Calculated properties

Q: What does r2SCAN give for CsGaCr2O8 [C2/m]?
A: The m*_DOS (electrons) is 8.3 m0, the CB effective density of states at 300 K is 6e+20 cm^-3, the spacing of the two lowest CBs is 0.23 eV, the effective mass (holes) is 3.6 m0, the m_dh* is 5.3 m0 and the effective density of states for holes at T = 300 K is 3.1e+20 cm^-3.

Q: What does r2SCAN+rVV10 give for ordered Rb0.5Li0.5NdS2 [Cmcm]?
A: The m*_DOS (electrons) is 0.73 m0, the CB effective density of states at 300 K is 1.6e+19 cm^-3, the spacing of the two lowest CBs is 0.00 eV, the effective mass (holes) is 1.6 m0, the m_dh* is 4.3 m0 and the effective density of states for holes at T = 300 K is 2.2e+20 cm^-3.

Q: What does r2SCAN give for hilgardite-type Ca2B5O9Br?
A: The m*_DOS (electrons) is 0.63 m0, the CB effective density of states at 300 K is 1.3e+19 cm^-3, the spacing of the two lowest CBs is 0.36 eV, the effective mass (holes) is 7.0 m0, the m_dh* is 6.5 m0 and the effective density of states for holes at T = 300 K is 4.1e+20 cm^-3.

Task: estimate the r2SCAN+U result for CoTeO4 [P21/c].
Answer: m*_DOS (electrons) 0.43 m0, CB effective density of states at 300 K 7e+18 cm^-3, splitting between the lowest CB and the next like-spin CB 0.99 eV, effective mass (holes) 6.7 m0, m_dh* 11 m0 and effective density of states for holes at T = 300 K 8.7e+20 cm^-3

Task: estimate the r2SCAN result for YBiCu2O2S2 [P4mm].
Answer: m*_DOS (electrons) 0.32 m0, CB effective density of states at 300 K 4.6e+18 cm^-3, spacing of the two lowest CBs 1.16 eV, effective mass (holes) 2.4 m0, m_dh* 5.5 m0 and effective density of states for holes at T = 300 K 3.3e+20 cm^-3

Q: What does r2SCAN+rVV10 give for Rb3TlW2S8 [P-3m1]?
A: The m*_DOS (electrons) is 2.5 m0, the CB effective density of states at 300 K is 9.8e+19 cm^-3, the spacing of the two lowest CBs is 0.16 eV, the effective mass (holes) is 1.3 m0, the m_dh* is 2.1 m0 and the effective density of states for holes at T = 300 K is 7.8e+19 cm^-3.

Q: What does r2SCAN+U give for Mg6NiCoO8 [P4/mmm]?
A: The m*_DOS (electrons) is 19 m0, the CB effective density of states at 300 K is 2.1e+21 cm^-3, the splitting between the lowest CB and the next like-spin CB is 0.01 eV, the effective mass (holes) is 4.7 m0, the m_dh* is 5.3 m0 and the effective density of states for holes at T = 300 K is 3.1e+20 cm^-3.

Q: What does r2SCAN+U give for FeHP2O7 [P21/c]?
A: The m*_DOS (electrons) is 20 m0, the CB effective density of states at 300 K is 2.3e+21 cm^-3, the splitting between the lowest CB and the next like-spin CB is 0.00 eV, the effective mass (holes) is 5.5 m0, the m_dh* is 4.5 m0 and the effective density of states for holes at T = 300 K is 2.4e+20 cm^-3.

Q: What does r2SCAN+U give for BaYCo4O7 [Cmc21]?
A: The m*_DOS (electrons) is 9.5 m0, the CB effective density of states at 300 K is 7.4e+20 cm^-3, the splitting between the lowest CB and the next like-spin CB is 0.00 eV, the effective mass (holes) is 4.9 m0, the m_dh* is 7.6 m0 and the effective density of states for holes at T = 300 K is 5.2e+20 cm^-3.

Task: estimate the r2SCAN+rVV10 result for RbHoSnTe3 [P21/m].
Answer: m*_DOS (electrons) 1.0 m0, CB effective density of states at 300 K 2.7e+19 cm^-3, spacing of the two lowest CBs 0.37 eV, effective mass (holes) 1.1 m0, m_dh* 2.4 m0 and effective density of states for holes at T = 300 K 9.5e+19 cm^-3

Task: estimate the r2SCAN+U+rVV10 result for KMgMoCl6 [P-31c].
Answer: m*_DOS (electrons) 15 m0, CB effective density of states at 300 K 1.5e+21 cm^-3, splitting between the lowest CB and the next like-spin CB 0.00 eV, energy of the opposite-spin conduction band minimum above the CBM 0.34 eV, effective mass (holes) 9.4 m0 and m_dh* 9.4 m0

Q: What does r2SCAN+rVV10 give for Rb2HgTiS4 [Fddd]?
A: The m*_DOS (electrons) is 6.2 m0, the CB effective density of states at 300 K is 3.9e+20 cm^-3, the spacing of the two lowest CBs is 0.00 eV, the effective mass (holes) is 1.2 m0, the m_dh* is 2.3 m0 and the effective density of states for holes at T = 300 K is 8.6e+19 cm^-3.

Task: estimate the r2SCAN+rVV10 result for Rb3AlS3 [C2/m].
Answer: m*_DOS (electrons) 0.37 m0, CB effective density of states at 300 K 5.6e+18 cm^-3, spacing of the two lowest CBs 1.30 eV, effective mass (holes) 6.9 m0, m_dh* 5.6 m0 and effective density of states for holes at T = 300 K 3.3e+20 cm^-3

Q: What does r2SCAN+rVV10 give for C13H19NO4S [P21]?
A: The m*_DOS (electrons) is 14 m0, the CB effective density of states at 300 K is 1.3e+21 cm^-3, the spacing of the two lowest CBs is 0.00 eV, the effective mass (holes) is 15 m0, the m_dh* is 9.4 m0 and the effective density of states for holes at T = 300 K is 7.2e+20 cm^-3.

Q: What does r2SCAN give for ordered HfPtSn0.5Ge0.5 [Pm]?
A: The m*_DOS (electrons) is 2.0 m0, the CB effective density of states at 300 K is 6.9e+19 cm^-3, the spacing of the two lowest CBs is 0.00 eV, the effective mass (holes) is 0.62 m0, the m_dh* is 2.2 m0 and the effective density of states for holes at T = 300 K is 8.2e+19 cm^-3.

Q: What does r2SCAN give for SnGe4O9 [C2]?
A: The m*_DOS (electrons) is 2.8 m0, the CB effective density of states at 300 K is 1.2e+20 cm^-3, the spacing of the two lowest CBs is 1.12 eV, the effective mass (holes) is 3.8 m0, the m_dh* is 7.0 m0 and the effective density of states for holes at T = 300 K is 4.6e+20 cm^-3.

Task: estimate the r2SCAN+rVV10 result for Fr3Rb2Br5 [C2/m].
Answer: m*_DOS (electrons) 0.35 m0, CB effective density of states at 300 K 5.2e+18 cm^-3, spacing of the two lowest CBs 1.37 eV, effective mass (holes) 7.2 m0, m_dh* 17 m0 and effective density of states for holes at T = 300 K 1.8e+21 cm^-3

Task: estimate the r2SCAN+U result for VSbO2Br [P21/m].
Answer: m*_DOS (electrons) 1.7 m0, CB effective density of states at 300 K 5.6e+19 cm^-3, splitting between the lowest CB and the next like-spin CB 0.05 eV, effective mass (holes) 15 m0, m_dh* 10 m0 and effective density of states for holes at T = 300 K 8.1e+20 cm^-3

Q: What does r2SCAN+rVV10 give for Zn2AsBr [I-42d]?
A: The m*_DOS (electrons) is 0.14 m0, the CB effective density of states at 300 K is 1.4e+18 cm^-3, the spacing of the two lowest CBs is 1.24 eV, the effective mass (holes) is 0.77 m0, the m_dh* is 2.7 m0 and the effective density of states for holes at T = 300 K is 1.1e+20 cm^-3.

Task: estimate the r2SCAN result for Ca2YSbO6 [R3].
Answer: m*_DOS (electrons) 0.50 m0, CB effective density of states at 300 K 8.7e+18 cm^-3, spacing of the two lowest CBs 1.74 eV, effective mass (holes) 6.2 m0, m_dh* 12 m0 and effective density of states for holes at T = 300 K 9.8e+20 cm^-3

Q: What does r2SCAN+rVV10 give for CsRuBr6 [F-43m]?
A: The m*_DOS (electrons) is 2.1 m0, the CB effective density of states at 300 K is 7.5e+19 cm^-3, the splitting between the lowest CB and the next like-spin CB is 0.17 eV, the effective mass (holes) is 1.6 m0, the m_dh* is 3.1 m0 and the effective density of states for holes at T = 300 K is 1.3e+20 cm^-3.

Task: estimate the r2SCAN+U result for Cr2ReO6 [P42/mnm].
Answer: m*_DOS (electrons) 2.6 m0, CB effective density of states at 300 K 1e+20 cm^-3, splitting between the lowest CB and the next like-spin CB 0.00 eV, energy of the opposite-spin conduction band minimum above the CBM 0.61 eV, effective mass (holes) 1.8 m0 and m_dh* 4.4 m0

Task: estimate the r2SCAN+rVV10 result for C14H14N4O3 [P-1].
Answer: m*_DOS (electrons) 12 m0, CB effective density of states at 300 K 1.1e+21 cm^-3, spacing of the two lowest CBs 0.00 eV, effective mass (holes) 12 m0, m_dh* 7.1 m0 and effective density of states for holes at T = 300 K 4.8e+20 cm^-3

Q: What does r2SCAN give for KZn4Sb3O12 [R3]?
A: The m*_DOS (electrons) is 0.29 m0, the CB effective density of states at 300 K is 3.9e+18 cm^-3, the spacing of the two lowest CBs is 2.90 eV, the effective mass (holes) is 8.4 m0, the m_dh* is 18 m0 and the effective density of states for holes at T = 300 K is 1.9e+21 cm^-3.